When a neutral vacancy on the C sublattice (next to 6 Ti) in HfNbTi3C5 (I4mm) (50-atom cell) is calculated with r²SCAN+D3(BJ), the electronic density of states near the Fermi level (within about 0.4 eV) is 0.221 states/eV per atom.
We ran PBEsol on Zn incorporated on the Cu sublattice (next to 6 Cu, 3 Mg and 3 Sr) in SrMg3Cu8 (P3m1) (1 in 24) and found that its electronic density of states near the Fermi level (within about 0.4 eV) is 0.375 states/eV per atom.